First-principles data

According to r2SCAN+rVV10, Ti3C2O2 in R-3m has a B0 of 113 GPa.
At the HSE06+D3 level, a neutral sulfur vacancy (VS) in SnCaS2 in R-3m, #166 (μ_S at the S-rich limit) shows a defect formation energy of 3.45 eV.
According to hybrid DFT (HSE06), Sr9Lu3ScGa2O18 in P-3 has a computed band gap Eg of 5.23 eV.
At the rev-vdW-DF2 level, Ta6PdSbSe in P4mm shows an average volume per atom of 18.9 Å^3/atom.
According to hybrid DFT (HSE06), InScS2 in P6_3/mmc, #194 has an average volume per atom of 22.6 Å^3/atom.
At the r2SCAN+rVV10 level, InLa4Te3 in Pm-3m, #221 shows a density ρ of 6.41 g/cm^3, a signed distance to the hull of all other phases (positive above) of -9 meV/atom, a cohesion energy of 4.94 eV atom⁻¹ and an electronic DOS g(EF) of 0.34 per eV per atom.
At the DFT (r2SCAN) level, Li2Ni2Ga3 in R-3m shows an E_f of -0.30 eV atom⁻¹.
According to DFT (r2SCAN), Hf5ScHg3N5 in P3m1, #156 has a density ρ of 13.27 g/cm^3, a signed distance to the hull of all other phases (positive above) of 35 meV/atom, a cohesion energy of 5.83 eV atom⁻¹ and an electronic DOS g(EF) of 0.25 per eV per atom.